Calculated properties

Calculations on tantalum replacing aluminum (TaAl) in zinc blende aluminium arsenide (charge state 0, 2 unpaired spins, defect concentration 1e20 cm⁻³) with PBEsol (partly with r²SCAN force constants) + T-matrix and Boltzmann transport (remark: the same calculation in r2SCAN missed its lab check; leaves out scattering by the defect's spin or reorientation) yield a mean phonon-defect scattering rate from the force-constant change alone (0.5 THz) of 0.022 ns⁻¹, a mean phonon-defect scattering rate from the force-constant change alone (1 THz) of 0.44 ns⁻¹, a mean phonon-defect scattering rate from the force-constant change alone (1.5 THz) of 3.2 ns⁻¹, a mean phonon-defect scattering rate from the force-constant change alone (2 THz) of 24 ns⁻¹, a mean phonon-defect scattering rate from the force-constant change alone (3 THz) of 46 ns⁻¹ and a mean phonon-defect scattering rate from the force-constant change alone (4 THz) of 39 ns⁻¹.
Calculations on chromium replacing gallium (CrGa) in zinc blende gallium monoarsenide (space group F-43m, no. 216) (q = -1, S = 4/2, without phonon–carrier scattering, n_def = 1×10²⁰ cm⁻³) with r²SCAN + T-matrix and Boltzmann transport (remark: this method missed its lab check on dopants that give free carriers; the defect's scattering is probably a little low; leaves out scattering by the defect's spin or reorientation; rough, as its electronic state depends on the k-points; sensitive to a small gap between the defect's levels) yield a mean phonon-defect scattering rate from the force-constant change alone (0.5 THz) of 2.2 ns⁻¹, a mean phonon-defect scattering rate from the force-constant change alone (1 THz) of 280 ns⁻¹, a mean phonon-defect scattering rate from the force-constant change alone (1.5 THz) of 130 ns⁻¹, a mean phonon-defect scattering rate from the force-constant change alone (2 THz) of 84 ns⁻¹, a mean phonon-defect scattering rate from the force-constant change alone (3 THz) of 52 ns⁻¹ and a mean phonon-defect scattering rate from the force-constant change alone (4 THz) of 8.2 ns⁻¹.
Calculations on aluminum replacing zinc (AlZn) in ZnInGaO4 (IGZO) (space group R3m, no. 160) (ordered structure, +1 charge state, defect concentration 1×10²⁰ cm⁻³, electron-phonon scattering neglected) with PBEsol (partly with r²SCAN force constants) + T-matrix and Boltzmann transport (remark: the same calculation in r2SCAN missed its lab check on dopants that give free carriers; the defect's scattering is probably a little low; the real, disordered material conducts heat much less well) yield a mean phonon-defect scattering rate from the force-constant change alone (0.5 THz) of 0.0085 ns⁻¹, a mean phonon-defect scattering rate from the force-constant change alone (1 THz) of 0.13 ns⁻¹, a mean phonon-defect scattering rate from the force-constant change alone (1.5 THz) of 0.79 ns⁻¹, a mean phonon-defect scattering rate from the force-constant change alone (2 THz) of 3.8 ns⁻¹, a mean phonon-defect scattering rate from the force-constant change alone (3 THz) of 15 ns⁻¹ and a mean phonon-defect scattering rate from the force-constant change alone (4 THz) of 28 ns⁻¹.
Calculations on interstitial O in C (space group Fd-3m) (neutral, 1e20 defects/cm³) with PBEsol (partly with r²SCAN force constants) + T-matrix and Boltzmann transport (remark: the same calculation in r2SCAN missed its lab check; from a small supercell, whose images affect the defect strongly) yield a mean phonon-defect scattering rate from the force-constant change alone (4 THz) of 0.074 ns⁻¹, a mean phonon-defect scattering rate from the force-constant change alone (6 THz) of 0.59 ns⁻¹, a mean phonon-defect scattering rate from the force-constant change alone (8 THz) of 5.0 ns⁻¹, a mean phonon-defect scattering rate from the force-constant change alone (12 THz) of 77 ns⁻¹, a mean phonon-defect scattering rate from the force-constant change alone (16 THz) of 63 ns⁻¹ and a mean phonon-defect scattering rate from the force-constant change alone (24 THz) of 77 ns⁻¹.